compound	symmetry	system	theory	remark	result
Sr3Au2Sn3Pb	P1	P1 order with 50% unlike pairs	PET-OMAD-S (machine-learned potential)	-	B0 44 GPa
SnTe2	P-3m1	-	r2SCAN+D3(BJ)	without LO-TO splitting	top zone-centre optical mode 156 cm^-1
GaAl6NP6	Cm	-	r2SCAN	-	a 16.24 Å; b lattice parameter 3.758 Å; cell parameter along the c axis 9.199 Å; crystal density 2.745 g/cm³; nearest-neighbor distance averaged over all atoms 2.235 Å; β (conventional cell) 111.6 degrees
CI3F	Pnma	at 4.5 GPa	r2SCAN+D3(BJ)	-	volume 25.6 A^3/atom
ScRhCoSi2	C2	+1% uniaxial strain along [100], other dimensions held	PBEsol	-	calculated Eg 0.00 eV
MnCN2	P63/mmc	-	HSE06	not the ground state	softest optical mode frequency at q = 0 (negative if unstable) 48.43 cm^-1
NiAg4Cu3	C2/m	-	PBEsol	-	formation energy 0.16 eV atom⁻¹
In3Al2BP6	P3m1	at 1.5 GPa	r2SCAN	-	volumetric change -1.783 %
AuAl	P21/m	+1.5% uniaxial strain along [001], other dimensions held	optB88-vdW	-	density of states within about 0.2 eV of the Fermi energy 0.241 states/eV per atom
TiMo2AlC2	P63/mmc	-	r2SCAN+SOC	-	density of states within about 0.4 eV of the Fermi energy 0.430 states/eV per atom
Mo4AuGeC2	P-6m2	-	MS-B86bl	-	density of states within about 0.2 eV of the Fermi energy 0.556 states/eV per atom
Cd4ZnHgSe5Te	Cm	+1.5% axial strain in the [001] direction	PET-OMat-S (machine-learned potential)	-	energy relative to the unstrained structure 0.854 meV atom⁻¹; applied uniaxial stress (σ > 0 for tension) 0.605 GPa